First-principles data

1. the reaction CH3C(CH3)CH3* → CH3C(CH2)CH3* + H* on Si-terminated tetragonal WSi2(112) precovered with 14.5 Si per nm², 1.24 nm² cell: optB88-vdW//rev-vdW-DF2 (remark: the same calculation in rev-vdW-DF2 missed its lab check on clean surfaces' barriers; the surface itself rearranges; the layer rearranges into a lower form than its reference; an adsorbed state may be short-lived; the search may have missed a lower arrangement of the layer) activation energy from the adsorbed reactant 1.72 eV
2. germanium (Ge), Co(Ge) center, at the measured lattice, charge -1, spin 1, about C3v symmetry, nucleus: Co with 4 Ge at 2.36 to 2.39 Å, part of the defect and with the most spin: DD-PBE0 on HSE06 geometries (remark: transition-metal guests' couplings missed their lab check; a mean over unlike nuclei or directions; sensitive to the k-mesh; the orbital term is left out, and may be large) isotropic hyperfine coupling constant of ⁵⁹Co -50.8 MHz, anisotropic ⁵⁹Co hyperfine parameter b (A∥ = a + 2b) -26.7 MHz
3. bare Ir(111) surface, band of the Ir-F stretch of F bonded to Ir (one mode per cell) at the reacting site before the step F* + SiF3* → SiF4 (earlier: SiF4 dissociates at its bond to F), 1.0 nm² supercell: DFT (PBEsol) (remark: not checked against measurements) absolute IR intensity A per cell (E-field perpendicular to the surface) 15 km/mol
4. reaction WH2Cp2(g) + 10 O2(g) → W(s) + 10 CO2(g) + 6 H2(g): CCSD(T) with measured sublimation enthalpies ΔHr at 298 K -43.25 eV
5. hydroxylated m-HfO2(-111) (2.3 terminal OH and 2.3 μ-OH per nm²), band of the symmetric C-F stretch of CF bonded to C and two F (mixed with the skeletal bend at C bonded to C and two O; C-C stretch of C bonded to C and two O; one mode per cell) at the reacting site after the step OH* + CF3COOH → O2CCF3* + H2O, 1.3 nm² supercell: rev-vdW-DF2 (remark: the product may have lower forms) ⟨d⟩ of the stretching bonds 1.352 Å
6. wurtzite Al0.67Sc0.33N(0001) capacitor with short-circuited Pt(111) electrodes, 8-cation-plane film, zigzag-chain ordered alloy, fcc Pt electrodes strained in-plane to match the film, sharp interfaces, single domain, Nb monolayer in place of the interfacial Pt plane of the top electrode, P directed toward the top interface: RPBE on r2SCAN+rVV10 geometries (remark: not checked against measurements; an electrode reconstructed) shift of the top interface's electron barrier from the unmodified interface's -0.49 eV
7. reaction Hf(N(CH3)2)4(NH2)* → Hf(N(CH3)2)4(NH)* + H* on Hf/N-terminated HfN(100): harmonic transition-state theory on r2SCAN+rVV10//rev-vdW-DF2 (remark: the same calculation in rev-vdW-DF2 missed its lab check on barriers) log10(kf/s⁻¹) at 200 °C 2.2, log10(kf/s⁻¹) at 300 °C 4.1, log10(kf/s⁻¹) at 400 °C 5.4, lg(k_rev/s⁻¹) at 300 °C, site-normalised, unit coverages -5.2
8. MgF2(110), ligand transfer F* + SiBr4 → Br* + SiFBr3, which hands Br to a top Mg atom (originally bonded to 5 F), 1.58 nm² cell: rev-vdW-DF2//r2SCAN+rVV10 (remark: r2SCAN+rVV10 missed its lab check on barriers) activation barrier relative to the adsorbed state 0.65 eV, transition-state energy relative to the separated reactants 0.05 eV, transition-state energy relative to the adsorbed products 0.35 eV